DFT results

compound & system & functional & remark & work function of the uncoated surface [eV] \\
\hline
pristine (111) facet of Cu & ordered monolayer of the amine C6H7N (R-NH2 → RNH2*, R = phenyl), molecules packed at 4.55 per nm², 2 to a cell & optB88-vdW on rev-vdW-DF2 geometries & not checked against measurements; noisy by about 0.05 eV & 5.07 \\